Computed values

With HSE06, we obtain for W5MoN6 (space group #156) a density of states within about 0.4 eV of the Fermi level of 0.536 states/eV per atom.
Calculations on the Nb_V defect (12-fold site) in V5Sb4 (space group #87) (1-in-15 replacement) with r2SCAN+SOC yield a density of states within about 0.4 eV of the Fermi level of 0.692 states/eV per atom.
Calculations on Mg3Pd2AuGa3 (space group #189) with HSE06 (remark: doubtful) yield a density of states within about 0.4 eV of the Fermi level of 0.253 states/eV per atom.
Calculations on the Cd_Ga defect in Zr6CuGa2 (space group #157) (1-in-12 replacement) with GGA-PBEsol yield a density of states within about 0.4 eV of the Fermi level of 1.116 states/eV per atom.
With GGA-PBEsol, we obtain for the Pd_Zr^{×} defect in ZrPdSb (space group #62) (24-atom host supercell) a density of states within about 0.4 eV of the Fermi level of 0.480 states/eV per atom.
With r²SCAN, we obtain for Ni3C (space group R-3c) a density of states within about 0.4 eV of the Fermi level of 0.586 states/eV per atom.
With HSE06, we obtain for the V_O^{×} defect (3-fold site) in Sr2Fe3O3S2 (space group #55) (40-atom host supercell) a density of states within about 0.4 eV of the Fermi level of 0.022 states/eV per atom, a spin polarisation near the Fermi level of -88.12 %, a net spin moment of the cell of 46 μB and a largest spin moment on one atom of 3.454 μB.
With HISS, we obtain for HfZr2Cu (space group #123) a density of states within about 0.4 eV of the Fermi level of 0.662 states/eV per atom.
With r²SCAN, we obtain for the Sc_Co^{×} defect in Sc2Co3Pt (space group #194) (36-atom host supercell) a density of states within about 0.4 eV of the Fermi level of 0.693 states/eV per atom, a spin polarisation near the Fermi level of -28.21 %, a net spin moment of the cell of 17.25 μB and a largest spin moment on one atom of 1.489 μB.
With HSE06, we obtain for the Ni_Ga^{×} defect in MgRuNiGa (space group #216) (32-atom host supercell) a density of states within about 0.4 eV of the Fermi level of 0.362 states/eV per atom.
With SCAN+rVV10, we obtain for Rh5Pt (space group P-62m) a density of states within about 0.4 eV of the Fermi level of 1.674 states/eV per atom.
Calculations on LiAgCu4Ga2S8 (space group #38) with GGA-PBEsol yield a density of states within about 0.4 eV of the Fermi level of 0.620 states/eV per atom and an energy of mixing from AgCu2GaS4 and LiCu2GaS4 in the I-42m structure of -3.730 meV/atom.
Calculations on Zr5N2 (space group #2) with optB86b-vdW yield a density of states within about 0.4 eV of the Fermi level of 0.722 states/eV per atom.
With GGA-PBEsol, we obtain for the Pb_Si defect in BaAu3Si (space group #11) (1-in-6 replacement) a density of states within about 0.4 eV of the Fermi level of 0.365 states/eV per atom.
With r²SCAN, we obtain for a neutral Sn-on-Pd antisite (site 3 of 5) in CrPd12Sn3 (space group P4/mmm) (32-atom cell) a density of states within about 0.4 eV of the Fermi level of 0.562 states/eV per atom, a spin polarisation near the Fermi level of 34.71 %, a net spin moment of the cell of 7.601 μB and a largest spin moment on one atom of 3.613 μB.
With r²SCAN, we obtain for the Mo_Co defect in Ta2Co (space group #140) (1-in-8 replacement) a density of states within about 0.4 eV of the Fermi level of 0.934 states/eV per atom.